Computed values

Calculations on CuZn<sub>2</sub>Zr<sub>3</sub> in P4/mmm, no. 123 with LDA yield a V/N of 17 Å³/atom.

With PET-OMat-S (machine-learned potential), we obtain for FeTi<sub>4</sub> in I4/m, no. 87 (at a pressure of 3 GPa) a V/N of 15 Å³/atom.

With r2SCAN, we obtain for CdO<sub>3</sub>Zn<sub>2</sub> in Cmc2<sub>1</sub>, no. 36 a highest Γ-point phonon frequency of the simulation cell of 538.0 1/cm and a mixing energy relative to ZnO and CdO in the P63mc structure of -1.234 meV/atom.

With LDA, we obtain for C<sub>2</sub>CsCu in P4/mmm, no. 123 a lowest ω<sub>opt</sub>(Γ) (< 0 if imaginary) of 20.99 1/cm.